{"compound": "amorphous SiOₓ with x = 1.5 (modelled as Si44O66)", "system": "one N2 molecule, at one cell's bottleneck, in a ring of 7 Si and 7 O atoms, centred 2.27 Å from the nearest atom of the undisturbed glass, closest contact N to O 2.54 Å", "method": "r2SCAN+rVV10", "remark": "not checked against measurements; the glass is a bond-switching model; a lower site may be missing; the top is approximate, as no saddle converged", "barrier to diffusion (highest point of the easiest path through the glass, relative to the lowest site) [eV]": 1.24}